First-principles data

Within PW91, CuAu-ordered Ga2AsP (P-4m2) is found to have a volume of 22.2 Å³ per atom.